First-principles data

With r²SCAN+rVV10, we obtain for the reaction P(SiH3)3(g) → P(SiH3)2* + SiH3* (dissociative adsorption) at the two atoms of one dimer (bare Ge and bare Ge) on hydrogen-passivated (2×1) reconstruction of the germanium (001) surface, outside the reaction site (periodic surface cell, 2.56 nm²) a formed P-Ge bond length in the final state (FS) of 2.35 Å and a formed Si-Ge bond length in the final state (FS) of 2.38 Å.